Task: estimate the LAK on r²SCAN geometries result for wurtzite CdSe (P6₃mc) in which Al replaces 6.25% of the Cd atoms, a dopant density of 1.1×10²¹ cm⁻³ (regular array of uncharged dopant atoms, r2SCAN+rVV10-optimized cell of the undoped host, spin-orbit effects omitted) (remark: not checked against measurements).
Answer: Fermi level above the conduction band edge (undoped host with as many electrons in jellium) 1.422 eV

Q: What does r²SCAN give for GaAlAs2 (P-4m2) with Si on 12.5% of the Al sites (1.4×10²¹ cm⁻³) (ordered alloy, periodic array of neutral dopants, at the undoped r2SCAN lattice, no spin-orbit coupling) (remark: not checked against measurements; the sampled k-points may miss some valleys)?
A: The Fermi level above the conduction band edge is 0.500 eV.

Q: What does LAK on r²SCAN geometries give for tin-doped c-BN (F-43m) (Sn on 1.56% of B sites, 1.3×10²¹ Sn atoms per cm³) (periodic neutral impurities, r2SCAN lattice of the undoped host, spin-orbit coupling neglected) (remark: not checked against measurements)?
A: The Fermi level above the conduction band edge (undoped host with as many electrons in rigid bands) is 0.467 eV and the density of states at the Fermi level (undoped host with as many electrons in rigid bands) is 4.5e+21 per eV per cm³.

Task: estimate the LAK on r²SCAN geometries result for cubic BN (F-43m) with Se on 6.25% of the N sites (5.3×10²¹ cm⁻³) (periodic array of neutral dopants, at the undoped r2SCAN lattice, no spin-orbit coupling) (remark: not checked against measurements).
Answer: Fermi level above the conduction band edge (undoped host with as many electrons in rigid bands) 1.097 eV and density of states at the Fermi level (undoped host with as many electrons in rigid bands) 8.2e+21 per eV per cm³

Q: What does HSE06 on r²SCAN geometries give for GaAlAs₂ in the P-4m2 structure with 3.12% substitution of As by Se (6.8×10²⁰ cm⁻³) (neutral dopants arranged periodically in an ordered alloy, fixed undoped r2SCAN cell, without spin-orbit interaction) (remark: not checked against measurements)?
A: The Fermi level above the conduction band edge (undoped host with as many electrons in rigid bands) is 0.400 eV and the density of states at the Fermi level (undoped host with as many electrons in rigid bands) is 4.9e+21 per eV per cm³.

Q: What does TASK on r²SCAN geometries give for tetragonal SnO₂ (P42/mnm) doped with 5.7×10²⁰ cm⁻³ P (2.08% of the Sn sites) (periodic neutral impurities, r2SCAN lattice of the undoped host, spin-orbit coupling neglected) (remark: not checked against measurements)?
A: The Fermi level above the conduction band edge is 0.836 eV.

Task: estimate the TASK on r²SCAN geometries result for BP (F-43m) with Ge on 6.25% of the B sites (2.7×10²¹ cm⁻³) (periodic array of neutral dopants, at the undoped r2SCAN lattice, no spin-orbit coupling) (remark: not checked against measurements; the Fermi level is uncertain).
Answer: Fermi level above the conduction band edge 0.516 eV

Task: estimate the LAK on r²SCAN geometries result for Si₃Ge in the P-4m2 structure with 0.521% substitution of Si by As (1.9×10²⁰ cm⁻³) (chemically ordered alloy, supercell of neutral dopants, mm2 dopant site with 2 Si and 2 Ge nearest neighbors, lattice constants from undoped r2SCAN, SOC not included) (remark: not checked against measurements; another form is close in energy, and other methods may prefer it; the sampled k-points may miss some valleys).
Answer: Fermi level above the conduction band edge (undoped host with as many electrons in jellium) 0.200 eV

Q: What does r²SCAN give for Zn2SnO4 (P4122) with W on 25% of the Sn sites (3.1×10²¹ cm⁻³) (periodic array of neutral dopants, at the undoped r2SCAN lattice, no spin-orbit coupling) (remark: not checked against measurements; dopant states pin the Fermi level, so the carrier count is an estimate)?
A: The Fermi level above the conduction band edge is 0.449 eV.

Q: What does r²SCAN give for AlN (P63mc) with O on 6.25% of the N sites (3.0×10²¹ cm⁻³) (periodic array of neutral dopants, at the undoped r2SCAN lattice, no spin-orbit coupling) (remark: not checked against measurements; the sampled k-points may miss some valleys)?
A: The Fermi level above the conduction band edge (undoped host with as many electrons in jellium) is 0.996 eV.

Q: What does TASK on r²SCAN geometries give for wurtzite CdSe (P6₃mc) in which I replaces 6.25% of the Se atoms, a dopant density of 1.1×10²¹ cm⁻³ (regular array of uncharged dopant atoms, r2SCAN+rVV10-optimized cell of the undoped host, spin-orbit effects omitted) (remark: not checked against measurements)?
A: The Fermi level above the conduction band edge (undoped host with as many electrons in jellium) is 1.375 eV.

Task: estimate the TASK on r²SCAN geometries result for GaAlAs₂ in the P-4m2 structure with 3.12% substitution of Al by Si (3.4×10²⁰ cm⁻³) (neutral dopants arranged periodically in an ordered alloy, fixed undoped r2SCAN cell, without spin-orbit interaction) (remark: not checked against measurements; the sampled k-points may miss some valleys).
Answer: Fermi level above the conduction band edge (undoped host with as many electrons in jellium) 0.367 eV